First-principles data

crystal; space group; system; theory; remark; result
amorphous In-Ga-Zn-O (In:Ga:Zn = 1:2:1); -; "O atom (bonded to 2 In and 1 Ga; 3.64 Å from the defect) at interstitial H (charge -1; as a hydroxyl; nearest metals Ga at 2.4 Å, In at 2.5 Å, Ga at 3.0 Å, In at 3.3 Å and Ga at 3.3 Å)"; DFT (r2SCAN); "not checked against measurements; a learned potential made the glass; metals trap two of the electrons, and in HSE06 such forms are almost never as stable as charge +1; includes a lasting rearrangement of the glass; without the cell's charged background, about 0.2 eV higher per unit of positive charge; with the core hole its sign may differ"; "initial-state oxygen 1s core-electron binding energy minus its mean value in the film without defects 0.45 eV; initial-state O 1s core-level shift (CLS) from the same atom's binding energy in the pristine structure -0.03 eV"
AlLu; Pbcm; r2SCAN structure, axes c < a < b; LAK; -; "(ρ₀λ)_a, constant mean free path 31.9 ×10⁻¹⁶ Ω m²; (ρ₀λ)_b, constant mean free path 29.1 ×10⁻¹⁶ Ω m²; (ρ₀λ)_c, constant mean free path 16.2 ×10⁻¹⁶ Ω m²; ρλ product (constant mean free path, from the direction-averaged conductivity) 23.6 ×10⁻¹⁶ Ω m²"
first transition state in the aqueous cleavage of the Si-O bond of Si(OSiH3)2(CH3)-OSiH3 (a cluster model of a low-k organosilicate) by OH⁻; -; "3 further explicit waters, etchant at 1 mol/L, associative path; at this point: Si-O forms"; ωB97M-V/SMD//B3LYP-D4; -; "Wiberg index of the scissile Si–O bond to the leaving group 0.70; partial charge on the central Si from IAO population analysis 1.78 e; q_IAO(leaving O) -1.00 e; Wiberg bond index of the forming Si–O bond 0.19"
gaseous NbF2Cl⁻; -; quartet, anion of: chlorodifluoroniobium; B2GP-PLYP-D3(BJ)//ωB97X-D3(BJ); a ground state's spin is unsure; ΔEel(quartet → doublet) 0.07 eV
α-aluminum(III) oxide; -; Al-site Fe, charge -2, spin 3/2, about C3 symmetry, nucleus: Al with 6 O at 1.80 to 2.09 Å, 2.76 Å from the atom with the most spin, mean of 3 alike; r2SCAN on HSE06 geometries; the isotropic part lacks core polarization; "isotropic hyperfine parameter a for ²⁷Al -0.72 MHz; axial hyperfine coupling constant b of ²⁷Al with A∥ = a + 2b 0.89 MHz"
pristine (100) surface of TiN; -; "reaction [C2H5S]* + Ru(tmm)(CO)3 → [C2H5S]Ru(tmm)(CO)2* + CO (Ru(tmm)(CO)3 = tricarbonyl(trimethylenemethane)ruthenium) at a full inhibitor layer of ethanethiol (bound by EtSH → C2H5S* + ½ H2; 5.0 per nm²), 1.78 nm² cell, gas at 10 Pa"; transition-state theory on r2SCAN+rVV10; "not checked against measurements; an unconfirmed saddle; other bonds change too; with estimated vibrations"; "log10(k_rev/s⁻¹) at 250 °C 5.9; log10 of the reactive sticking probability at 250 °C -22.9"
S adatom on a freestanding 1T-phase ZrS2 monolayer; -; -; r2SCAN+rVV10; such values missed their lab check; "(0/+2) level relative to the valence band maximum 0.00 eV; (0/+2) level's depth below the conduction band minimum 1.54 eV; CTL (+2/0) w.r.t. vacuum -6.80 eV; (-2/0) level relative to the valence band maximum 1.61 eV; (-2/0) level's depth below the conduction band minimum -0.08 eV; CTL (0/-2) w.r.t. vacuum -5.19 eV"
reaction SiOF(OH)(g) + e⁻ → SiF(OH)⁺(g) + O⁻(g) + e⁻; -; -; CCSD(T)//ωB97X-D3(BJ); not checked against measurements; Eth (thermochemical, 0 K) 13.99 eV
clean copper (111) surface; -; "reaction HfCl4 → HfCl3* + Cl* at a full inhibitor layer of butylamine (bound by BuNH2 → C4H10N* + ½ H2; 6.1 per nm²), 1.48 nm² cell, gas at 10 Pa"; transition-state theory on optB88-vdW//r2SCAN+rVV10; "not checked against measurements; a product has no bond to the surface, and might desorb; an inhibitor lifts off the surface, over an unknown barrier; from a constrained structure, not a true saddle; includes a rearrangement of the surface; the inhibitors move aside, over an unknown barrier; the product can fall back, so it assumes a further step that takes 1 s; with estimated vibrations"; "base-10 logarithm of the per-site net rate in s⁻¹ at 150 °C, assuming no competing reactions -3.4; base-10 logarithm of the per-site net rate in s⁻¹ at 250 °C, assuming no competing reactions -3.5; base-10 logarithm of the per-site net rate in s⁻¹ at 350 °C, assuming no competing reactions -4.8"
TaSi2(11-20) surface Si vacancy (C40, Si/Ta-terminated); -; ideal cut, lowest-energy termination; DFT (r2SCAN); "not checked against measurements; its lowest form is Si vacancy plus Si on Ta's site plus Ta on Si's site; this ideal face wouldn't be stable in equilibrium"; "attempt frequency ν0 (Vineyard) across [001] 6.1 THz; absolute value of the imaginary vibrational frequency at the transition state, across [001] 4.3 THz"
aqueous cleavage of the Si-Si bond of Si(SiH3)(PH2)(OH)-SiH3 (a cluster model of silicon with phosphorus) by HF; -; 3 further explicit waters, etchant at 1 mol/L, associative path; r2SCAN-D4/SMD//B3LYP-D4; "this method missed its lab check; the change with temperature is unreliable"; log10(k_Eyring/s⁻¹) per bond at 80 °C with 1 mol/L etchant -2.4
a-SiO2 slab with 4.1 surface OH per nm²; -; "reaction O-H* + Hf(MeCp)2Me2 → O-Hf(MeCp)2Me* + CH4 (Hf(MeCp)2Me2 = dimethylbis(methylcyclopentadienyl)hafnium) at a full inhibitor layer of acetic acid (bound by AcOH + OH* → C2H3O2* + H2O; 3.4 per nm²), 1.45 nm² cell, gas at 10 Pa"; transition-state theory on rev-vdW-DF2//r2SCAN+rVV10; "not checked against measurements; one patch of a glass that a learned potential made; the slab has a lower form; with estimated vibrations"; log10(k/s⁻¹) from the adsorbed state at 250 °C -2.5
rutile tin(IV) oxide; -; Sn-site Mg, charge -1, spin 1/2, about Cs symmetry, nucleus: Sn with 6 O at 2.02 to 2.09 Å, 4.78 Å from the atom with the most spin, mean of 2 alike; hybrid DFT (HSE06); the isotropic part lacks core polarization; "isotropic component of the tin-119 hyperfine tensor 15.8 MHz; ¹¹⁹Sn dipolar hyperfine coupling T (A∥ = a_iso + 2T) -1.16 MHz"
gaseous bis(acetylacetonato)zinc (Zn(acac)2); -; "C atom (bonded to 3 H and C; one of 4 alike), isolated molecule"; HSE06 ΔSCF on r2SCAN+rVV10 geometries; its lab check passed, but lacked some of these elements; "C 1s binding energy (referenced to the vacuum level, calibrated to one measured line) 290.66 eV; EB(C 1s) − EB(C 1s of C bonded to 4 H in gas-phase CH4) -0.18 eV"
the reaction Ni(CH2CHCH2)Cp(g) + 2 SiH3N(CH3)2(g) → NiSi2(s) + CpH(g) + CH3CHCH2(g) + 2 HN(CH3)2(g) + H2(g); -; -; CCSD(T) with measured sublimation enthalpies and rev-vdW-DF2's formation energy of the solid; -; 298 K reaction enthalpy -1.40 eV
SnNiLa; Pnma; r2SCAN structure, axes b < c < a; LAK + Boltzmann transport with a constant relaxation time; the same calculation in r2SCAN missed its lab check on Hall coefficients for a constant mean free path; "low-field ordinary Hall constant at 295 K for a field applied along the a direction (positive if hole-like) 6.94 ×10⁻¹⁰ m³/C; ordinary RH (B ∥ b, B → 0, 295 K) 3.80 ×10⁻¹⁰ m³/C; ordinary Hall coefficient R0 in the low-field limit (T = 295 K, H ∥ c, negative for electrons) 1.44 ×10⁻¹⁰ m³/C; directional mean of the ordinary Hall coefficient for ωcτ ≪ 1 at 295 K (RH < 0 for electrons) 4.06 ×10⁻¹⁰ m³/C"
bare, unpassivated (110) RuAl; -; "surface Al atom (bonded to 6 Ru and 3 Al, and to C and Co of the adsorbate; 0.1 Å below the adsorbate-free surface's top heavy atom) beside intact adsorbed dicobalt hexacarbonyl tert-butylacetylene, coverage 1.00 per nm²"; r2SCAN+rVV10; at best metastable, as a reacted form is lower; "minimum Al–Ru bond length 2.50 Å; distance from Al to its farthest bonded Ru neighbor 2.72 Å; lower end of the Al–Al bond-length range 2.89 Å; length of the longest aluminum–aluminum bond 3.01 Å; surface–adsorbate Al–C bond length 2.22 Å; surface–adsorbate Al–Co bond length 2.59 Å"
a-HfO2 slab with 6.7 surface OH per nm²; -; "reaction O-H* + HfCl4 → O-HfCl3* + HCl at a full inhibitor layer of butanethiol (bound by BuSH + OH* → C4H9S* + H2O; 3.3 per nm²), 1.19 nm² cell"; rev-vdW-DF2//r2SCAN+rVV10; "not checked against measurements; from a constrained structure, not a true saddle; one patch of a glass that a learned potential made"; "apparent activation energy relative to the separated reactants -0.54 eV; activation barrier from the adsorbed state 0.70 eV; change in transition-state energy on inhibition, inhibited minus uninhibited, most favourable site on each surface 0.78 eV"
InGaZnO4 (indium gallium zinc oxide); P2/m; Ga-site vanadium, with its cations ordered, net spin 1 μB at charge +1 and 2 μB at charge 0; HISS; such values missed their lab check; "vertical photoionization energy for electron emission from charge state 0 2.74 eV; vertical PL energy, valence band hole captured by the defect at q = 0 1.31 eV"
TaF_ads + H_ads -> Ta_ads + HF_ads on Al3Ta(110) (Al-terminated); -; -; harmonic transition-state theory on RPBE//rev-vdW-DF2; "the saddle is only one stage's, and another may be higher; DFT didn't follow the whole path"; "base-10 logarithm of the per-site forward rate constant in s⁻¹ at 200 °C and unit coverages -8.6; base-10 logarithm of the per-site forward rate constant in s⁻¹ at 300 °C and unit coverages -4.7; base-10 logarithm of the per-site forward rate constant in s⁻¹ at 400 °C and unit coverages -1.9; base-10 logarithm of the per-site reverse rate constant in s⁻¹ at 300 °C and unit coverages 11.8"
CCN adsorbate on the aluminum-terminated (001) face of θ-CuAl2; -; -; RPBE//rev-vdW-DF2; the same calculation in rev-vdW-DF2 missed its lab check; ΔE_form with CH4, NH3 and H2 gases as the energy reference 3.76 eV
gaseous Al(iPr)Cl; -; name: chloro(isopropyl)aluminium; CCSD(T)//ωB97X-D3(BJ); -; IP_ad 6.78 eV
fifth transition state in the aqueous cleavage of the Si-N bond of Si(NHSiH3)(NH2)2-NH2 (a cluster model of silicon nitride) by H3PO4; -; "3 further explicit waters, etchant at 1 mol/L, associative path; at this point: Si-N breaks"; B3LYP-D4/C-PCM; -; "internuclear distance of the scissile Si–N bond to the leaving group 3.001 Å; imag. freq. (abs. value) 103 cm-1"
clean Si(001)-2×1; -; "reaction Si2H6(g) → Si2H5* + H* (dissociative adsorption; Si2H5 goes to the Ge atom and H to the Si atom) at the two atoms of one dimer (bare Si and bare Ge), 2.36 nm² cell"; transition-state theory on HSE06-D3(BJ)//r2SCAN+rVV10; r2SCAN+rVV10 missed its lab check on barriers; "lg(r/s⁻¹) per free surface site, gas → TS, 1 Torr, 400 °C 4.3; lg(r/s⁻¹) per free surface site, gas → TS, 1 Torr, 600 °C 3.6; lg(r/s⁻¹) per free surface site, gas → TS, 1 Torr, 800 °C 3.2; lg(r/s⁻¹) per free surface site, gas → TS, 1 Torr, 1000 °C 3.0; common logarithm of the rate constant in s⁻¹ for the adsorbed reactant to cross the barrier at 400 °C 8.9; common logarithm of the rate constant in s⁻¹ for the adsorbed reactant to cross the barrier at 600 °C 9.5"
gaseous SiHFBr; -; name: bromofluorosilyl radical; ωB97M-V//ωB97X-D3(BJ); -; IP_ad 7.82 eV
AlN (aluminium nitride); -; N-site Cl, charge -1, spin 1/2, about Cs symmetry, nucleus: Al with 3 N at 1.88 to 1.97 Å and 1 Cl at 2.36 Å, 2.94 Å from the atom with the most spin, mean of 2 alike; DD-PBE0 on HSE06 geometries; -; "²⁷Al quadrupolar coupling constant 8.09 MHz; ∫(ρ↑ − ρ↓) dV over the atom's Voronoi cell 0.141 electrons"
O vacancy near the HfO2/SiO2/Si0.75Ge0.25(001) interface (Si0.75Ge0.25 strained to Si); -; 2.6 Å into the amorphous SiO2 from interface 1, the upper (001) face of Si0.75Ge0.25 against SiO2, total charge 0, reaction: among the atoms of Si-Si + H2, a step that breaks H-H and forms Hf-O, Si-H and Si-H; r2SCAN + harmonic transition-state theory; "one path at one site in one model; a more direct path may be much lower; only H's modes are counted; no tunnelling; not checked against measurements"; "deuterium kinetic isotope effect (kH/kD) for the backward reaction at 125 °C 2.5; deuterium kinetic isotope effect (kH/kD) for the backward reaction at 400 °C 1.8"
C (carbon); Fd-3m; in uniaxial strain normal to (110), lateral lattice held; DFT (r2SCAN); past the first instability in r2SCAN; "true stress σ at a tensile strain of 21% 117.5 GPa; true stress σ at a tensile strain of 24% 118.7 GPa; true stress σ at a tensile strain of 27% 117.2 GPa; true stress σ at a tensile strain of 30% 112.7 GPa"
H-terminated Si(001)-(2×1) except at the reaction site; -; reaction SiH2Cl2(g) → SiH2Cl* + Cl* (dissociative adsorption) at the two atoms of one dimer (bare Si and bare Si), 2.36 nm² cell; HSE06-D3(BJ)//r2SCAN+rVV10; r2SCAN+rVV10 missed its lab check on barriers; "activation energy from the adsorbed state 0.01 eV; TS energy vs. separated reactants -0.52 eV; reverse activation energy 2.07 eV; overall energy barrier (largest rise from any state to a later one) 0.01 eV"
ordered Hf0.5Zr0.5O2; Pc; Hf-site Fe, polar orthorhombic phase, Hf and Zr in alternate (001) planes, charge +2, spin 2, about C1 symmetry, nucleus: Hf with 7 O at 2.10 to 2.23 Å, 3.7 Å from the atom with the most spin; hybrid DFT (HSE06); "hardly checked against measurements for such a metal; a lower, rearranged state exists; the ground state is unsure; the isotropic part lacks core polarization"; "A_iso(¹⁷⁷Hf) -2.76 MHz; b(¹⁷⁷Hf) in A∥ = a + 2b -0.08 MHz"
gas-phase dissociation SeMe(CF3)⁺ → SeMe + CF3⁺; -; -; ωB97M-V//ωB97X-D3(BJ); not checked against measurements; D(0 K) 2.48 eV
fluorine-passivated wurtzite ZnO(10-10) with 11.9 fluorine atoms per nm²; -; reaction Zn* + 2 F* + Hacnac(g) → Zn vacancy + ZnF(acnac)(g) + HF(g) (acnac = 4-iminopent-2-en-2-olate) at a top Zn atom (originally bonded to 4 F and 1 O), 1.34 nm² cell; r2SCAN+rVV10; "this method missed its lab check on which materials etch; the surface is metastable, as it has a lower form"; energy of the overall reaction per atom removed 2.15 eV